According to r²SCAN on r²SCAN+rVV10 geometries, a surface Mo atom (bonded to 2 O and 10 Mo, and to I of the adsorbate; 1.0 Å below the adsorbate-free surface's top heavy atom; one of 2 alike) beside reacted SiH2I2 (split into SiH2 (on O) and 2 × I (on Mo)) on half-monolayer (2×1) phase of O in triply coordinated sites on Mo(110) (adsorbate coverage of 0.89 per nm²) (remark: other products may be lower) has a ground-state Bader charge of Mo of 0.55 e, an atoms-in-molecules (AIM) charge on Mo with the core vacancy present and its charge counted of 0.12 e and a range of initial-state Mo 3d5/2 core-level shifts among like atoms (max − min) of 0.07 eV.